Simulation summary

When HfMgH₄ (space group P6₃mc) is calculated with DFT (r2SCAN), the computed VBM–CBM gap is 0.00 eV.
We ran DFT (r2SCAN) on LiSbO₃ (lithium metaantimonate) (space group R3̄) and found that its magnetic moment per atom is 0.00 μB per atom.
When CaNb2CN2 (space group P-3m1) is calculated with DFT (r2SCAN), the heat of formation is -1.16 eV per atom.
We ran phonons at Γ and the response to a field (r2SCAN+rVV10) on MgTe (magnesium telluride) (space group R3̄m) (temperature: 900, bands: hse06, carriers: electrons, doping: 19) and found that its AMSET input static dielectric constant ε0 is 18.2 and its effective energy of the polar optical phonons is 32 meV.
We ran r2SCAN+U on 2H delafossite copper(I) aluminate (temperature: 300) and found that its r2SCAN+U Boltzmann-transport lattice thermal conductivity κl along the highest-κ direction at 300 K is 77.77 W/m-K, its directionally averaged isotopically pure lattice thermal conductivity κ_lat at 300 K from the Boltzmann transport equation with r²SCAN+U is 63.63 W/m-K, its 4-phonon to total scattering rate ratio τ_4ph⁻¹/τ_tot⁻¹ for heat-carrying modes (phonon BTE, r2SCAN+U, 300 K) is 7.6 %, its r2SCAN+U BTE phonon MFP at 50% thermal conductivity accumulation at 300 K is 70.1 nm, its lattice thermal conductivity along the a axis at 300 K from the Boltzmann transport equation with r2SCAN+U is 54.97 W/m-K and its lattice contribution to the thermal conductivity along b at 300 K (Peierls–Boltzmann equation, r2SCAN with a Hubbard U correction) is 54.97 W/m-K. When CuAlO2 (delafossite, R-3m) is measured, the thermal conductivity is 3.5 W/(m K) (298 K, bulk material).
We ran r2SCAN+U on TiGeVO6 (space group P42nm) and found that its heat of formation is -2.55 eV per atom.
We ran r2SCAN, from the optical spectrum on NiCuSi (space group P63/mmc) and found that its free-carrier plasma frequency ωp is 6.75 eV.
When KCaI₃ (potassium calcium triiodide) (space group R3c) is calculated with DFT (r2SCAN), the ρ_calc is 3.46 g/cc, the energy above the lowest-energy combination of other phases is 26 meV per atom and the atomisation energy per atom is 3.12 eV per atom. Measurements on KCaI3 (Cmcm) find a density of 3.81 g/cm³.